DFT (r2SCAN) gives the gallium–magnesium complex (GaAl–MgAl) in wurtzite aluminum nitride (charge -1) (remark: such values missed their lab check) an initial-state shift in N 1s core-electron binding energy (ΔCEBE) from its perfect-crystal value, for a single atom 1.2 Å from the defect center of -0.96 eV, an initial-state shift in N 1s core-electron binding energy (ΔCEBE) from its perfect-crystal value, for a single atom 2.1 Å from the defect center of -0.25 eV, an initial-state N 1s BE shift vs. the perfect crystal (avg. of 2 atoms, 2.6 Å from defect center) of -1.17 eV, an initial-state N 1s BE shift vs. the perfect crystal (avg. of 2 atoms, 3.1 Å from defect center) of -0.28 eV and an initial-state shift in N 1s core-electron binding energy (ΔCEBE) from its perfect-crystal value, for a single atom 3.4 Å from the defect center of -1.07 eV.
DFT (r2SCAN) gives the sulfur–vacancy complex (SN–VB) in c-boron nitride (charge -2) (remark: such values missed their lab check) an initial-state N 1s BE shift vs. the perfect crystal (avg. of 3 atoms, 2.0 Å from defect center) of -3.63 eV.
DFT (r2SCAN) predicts that the hafnium–hafnium complex (HfSi–HfSi) in β-silicon nitride (charge -2) (remark: such values missed their lab check) has an initial-state shift in N 1s core-electron binding energy (ΔCEBE) from its perfect-crystal value, for a single atom 2.9 Å from the defect center of -0.44 eV, an initial-state shift in N 1s core-electron binding energy (ΔCEBE) from its perfect-crystal value, for a single atom 3.1 Å from the defect center of -1.29 eV, an initial-state shift in N 1s core-electron binding energy (ΔCEBE) from its perfect-crystal value, for a single atom 3.2 Å from the defect center of -1.92 eV, an initial-state shift in N 1s core-electron binding energy (ΔCEBE) from its perfect-crystal value, for a single atom 3.3 Å from the defect center of -1.57 eV, an initial-state shift in Si 2p core-electron binding energy (ΔCEBE) from its perfect-crystal value, for a single atom 3.6 Å from the defect center of -1.14 eV and an initial-state shift in Si 2p core-electron binding energy (ΔCEBE) from its perfect-crystal value, for a single atom 3.8 Å from the defect center of -0.91 eV.
DFT (r2SCAN) predicts that Ca on Ga's site next to Sc on Ga's site in wurtzite GaN (space group P63mc) (charge -1) (remark: such values missed their lab check) has an initial-state shift in N 1s core-electron binding energy (ΔCEBE) from its perfect-crystal value, for a single atom 1.3 Å from the defect center of -1.64 eV, an initial-state shift in N 1s core-electron binding energy (ΔCEBE) from its perfect-crystal value, for a single atom 2.1 Å from the defect center of -0.72 eV, an initial-state N 1s BE shift vs. the perfect crystal (avg. of 2 atoms, 2.8 Å from defect center) of -1.40 eV, an initial-state N 1s BE shift vs. the perfect crystal (avg. of 2 atoms, 3.2 Å from defect center) of -0.81 eV, an initial-state shift in N 1s core-electron binding energy (ΔCEBE) from its perfect-crystal value, for a single atom 3.7 Å from the defect center of -1.31 eV and an initial-state shift in N 1s core-electron binding energy (ΔCEBE) from its perfect-crystal value, for a single atom 4.5 Å from the defect center of -0.06 eV.